First-principles data

Crystal, Symmetry, Method, Result
Sr4IrAu, P4/mmm, r2SCAN-L, density of states within about 0.2 eV of the Fermi level 0.235 states/eV per atom
NbW4TiC6, P-6m2, DFT (PBEsol), volume 10 Å³ per atom